Simulation summary

Crystal & Space group & System & Functional & Remark & Result \\
\hline
ScHfNi intermetallic & - & (001)-cut slab, about 8 Å thick (on the ordered crystal's own axes), with Lu for the outermost Sc & DFT-PBEsol & - & work function 3.04 eV \\
tetragonal CoCeGeH & P4/nmm & - & DFT-HSE06 & - & calculated band gap 0.00 eV \\
orthorhombic YTa$_{2}$N$_{4}$ (yttrium tantalum nitride) & Cmcm & neutral Y-site vacancy, 42-atom cell, from the pure elements & BLYP & doubtful: it includes the strain energy of another functional's geometry & formation energy 3.46 eV \\
monoclinic Pd$_{3}$Au$_{2}$AgSn$_{6}$ intermetallic & C2/m & Cd-for-Sn substitution (next to 2 Ag, 1 Au and 3 Pd), 1 in 18 & MS-B86bl & doubtful: it includes the strain energy of another functional's geometry & substitution energy 0.43 eV \\
tetragonal FrLiWO$_{4}$ (francium lithium tungsten oxide) & I$\bar{4}$ & - & DFT-r2SCAN & - & lattice constant a 5.979 Å; lattice constant c 8.383 Å \\
ZrTiGe2Te2 & P4mm & Sc substituting for Zr, 1 in 4 & DFT-PBEsol & - & lattice constant a 3.794 Å; lattice constant c 8.308 Å; mean distance from the doped site to its 9 nearest neighbours 2.917 Å; change in volume per atom -0.018 % \\
Mn5Si3-type Zr$_{5}$Si$_{3}$ & - & Cr-for-Zr substitution (8-fold site), 10% Cr & DFT-PBEsol & - & density of states within about 0.4 eV of the Fermi level 0.564 states/eV per atom \\
cubic Pt$_{7}$Ag intermetallic & Fm$\bar{3}$m & neutral Pt-site vacancy (next to 2 Ag and 10 Pt), 32-atom cell & rev-vdW-DF2 & - & density of states within about 0.4 eV of the Fermi level 1.212 states/eV per atom \\
monoclinic Ga$_{2}$SeS & Pm & - & rVV10 & - & hole mass (harmonic mean over directions) 0.226 m_e \\
tetragonal TaZn$_{8}$ intermetallic & I4/mmm & (100) slab, 8.2 Å film & HISS & - & density of states within about 0.2 eV of the Fermi level 0.352 states/eV per atom \\
monoclinic Ca$_{4}$O$_{3}$F$_{2}$ & C2/m & - & DFT-HSE06 & - & calculated band gap 5.65 eV \\
RbAg2PS2Se2 & C2 & neutral S vacancy, 32-atom cell & DD-r2SCANH & - & calculated widest gap near the Fermi level 2.375 eV; calculated gap between filled and empty levels 2.375 eV \\
tetragonal WRu$_{2}$Si (tungsten ruthenium silicide) & P4/mmm & (110) slab, 6.0 Å film & r2SCAN+SOC & - & work function 4.77 eV \\
La6RhCo2 & P-31m & (11-20) surface, 7.0 Å film & DFT-r2SCAN & - & calculated band gap 0.00 eV \\
tetragonal K$_{2}$NaZnF$_{6}$ (potassium sodium zinc fluoride) & I4/m & Sr-for-K substitution, 1 in 6 & DFT (LDA) & - & density of states within about 0.4 eV of the Fermi level 0.611 states/eV per atom \\
tetragonal Ru$_{3}$IrCu$_{2}$Al$_{6}$ intermetallic & P4mm & neutral Al-site vacancy (site 5 of 6), 48-atom cell, from the pure elements & DFT-PBEsol & - & formation energy 1.39 eV \\